crystal, symmetry, functional, result
CrNiRu, "P2_1/m, #11", r²SCAN, plasma frequency 2.66 eV; rms Fermi velocity 2.01 ×10⁵ m/s; resistivity times mean free path 16.2 ×10⁻¹⁶ Ω m²; lowest plasma frequency 2.44 eV; highest plasma frequency 2.85 eV; resistivity times mean free path along best axis 13.8 ×10⁻¹⁶ Ω m²
Mg2Ru2Ge, "P4/mbm, #127", r²SCAN, mean Bader basin volume (Mg) 6.1 Å³; mean Bader basin volume (Ru) 25.7 Å³; mean Bader basin volume (Ge) 19.5 Å³
La2AgAl3, "P6_3/mmc, #194", r²SCAN, colour CIELAB (L*) 83; colour CIELAB (a*) -3; colour CIELAB (b*) 2; colour CIELAB (C*) 3
CsFeGaF6, C2, r2SCAN+U, magnetisation 0.29 T
AlCrF6, Fm-3m, r2SCAN+U, formation energy -3.44 eV per atom
hexagonal strontium aluminate, "P6_3, #173", r²SCAN, distance to the next valence band 0.00 eV
Ca12Zn6In, "Im-3, #204", r²SCAN, formation energy -0.22 eV per atom
K3Ca2PuO6, "C2/m, #12", r2SCAN+U, energy above hull 0.0 meV/atom; density 4.65 g/cm³
C10H7ClN4O7, "P-1, #2", HSE06, calculated least direct gap 3.77 eV; calculated band gap with spin-orbit coupling 3.72 eV
Rb2KHgF5, Immm, r²SCAN, energy above hull 64 meV/atom; cohesive energy 3.24 eV/atom; density 4.49 g/cm³; formation energy with spin-orbit coupling -2.437 eV/atom
Tl3Np2VSe6, C2/m, r2SCAN+rVV10, magnetisation 0.35 T; spin polarisation at Fermi level 100 %
ordered Zr3In0.5Ga0.5, "P4/mmm, #123", r²SCAN, unscreened plasma energy of free electrons 3.48 eV; least unscreened plasma energy over polarisations 3.37 eV; lowest plasmon 16.04 eV; plasmonic quality −ε1/ε2 at 633 nm 0.07; sunlight absorbed by an opaque piece 38 %; daylight through a 10 nm film 21 %
Sr3Au8Al3, C2/m, r²SCAN, states at Fermi level with spin-orbit coupling 0.36 per eV per atom
HfNiRhIr, "Pmmm, #47", r²SCAN, wavelength (dip in reflectance) 660 nm; reflectance (dip in reflectance) 47 %
La5Sn3O, "P6_3/mcm, #193", r²SCAN, mean Bader charge (La) 1.37 e; mean Bader charge (Sn) -1.81 e; mean Bader charge (O) -1.44 e
NaCaFe2Si4O12, "P1, #1", r2SCAN+U, mean Bader basin volume (Na) 8.0 Å³; mean Bader basin volume (Ca) 11.6 Å³; mean Bader basin volume (Fe) 8.4 Å³; mean Bader basin volume (Si) 2.8 Å³; mean Bader basin volume (O) 14.4 Å³
C18H18AuN6NaO2S6, P-1, r2SCAN+rVV10, shear modulus 4.6 GPa; Young's modulus 12.5 GPa; Poisson ratio 0.35; density 2.07 g/cm³; hydrostatic bulk modulus 12.0 GPa; universal anisotropy index 6.6
SrAs4, P41212, HSE06, calculated band gap 1.56 eV
Rb3CuHg2Cl9, "C2/m, #12", r2SCAN+U+rVV10, mean Bader charge (Rb) 0.88 e; mean Bader charge (Cu) 1.01 e; mean Bader charge (Hg) 0.95 e; mean Bader charge (Cl) -0.62 e
NaMnAs, "P4/nmm, #129", r²SCAN, field gradient Vzz (Na) -0.29 ×10²¹ V/m²; field gradient's asymmetry (Na) 0.00; quadrupole coupling size (Na) 0.723 MHz; highest NQR line (Na) 0.361 MHz; field gradient Vzz (Mn) 1.82 ×10²¹ V/m²; field gradient's asymmetry (Mn) 0.00
ordered Rb0.5K0.5AlBr4, "R-3, #148", r2SCAN+rVV10, electron mass (in the ab plane) 0.36 m_e; electron mass (along c) 0.41 m_e
Sc2SiS, "Cmcm, #63", r²SCAN, reflectance (450 nm) 36 %; reflectance (550 nm) 37 %; reflectance (633 nm) 43 %; reflectance (650 nm) 43 %
TiRuAl, "Cmcm, #63", r²SCAN, states at the Fermi level per eV per atom of its element (Ti 3d) 1.07; states at the Fermi level per eV per atom of its element (Ru 4d) 0.35; states at the Fermi level per eV per atom of its element (Al 3p) 0.18
Y4N3S, R-3m, r²SCAN, shear modulus 102 GPa; Young's modulus 246 GPa; Poisson ratio 0.21; density 5.52 g/cm³; hydrostatic bulk modulus 142 GPa; universal anisotropy index 0.03